{"formula": "the reaction CH2CH* + O* → C2H2* + OH* on Rh(111)", "xc": "RPBE//rev-vdW-DF2", "remark": "not checked against measurements", "reaction energy with each species adsorbed separately [eV]": -0.05}
{"formula": "CH3NC(CH3)O + O → CH3C(O)NCH2 + OH reaction with all species adsorbed on Ru(10-15)", "xc": "r²SCAN+rVV10//rev-vdW-DF2", "remark": "not checked against measurements", "reaction energy with each species adsorbed separately [eV]": 0.37}